With DFT-HSE06, we obtain for the neutral Se_{Sn} defect in a sheet of SnSe2 (cell size N_atoms = 36) an ionization potential of 6.6 eV.